diamond cubic Si [Fd-3m], interstitial Au, net spin 1 μB at charge 0 and 0 μB at charge -1, in a metastable form at charge -1
functional: r2SCAN
remark: one charge is never the lowest (negative U); one charge would lose its carrier to a band; this method missed its lab check
transition level above valence band (0/-1): 0.78 eV
transition level below conduction band (0/-1): -0.01 eV

CaAl4 [I4/mmm], aluminum self-interstitial
functional: r2SCAN + dilute-defect thermodynamics
remark: not checked against measurements
effective formation energy at low temperature (stoichiometric crystal): 2.10 eV